First-principles data

Task: estimate the DFT (r2SCAN) result for Ba2CaO3 [P-3m1].
Answer: electron effective mass m* 0.54 m_e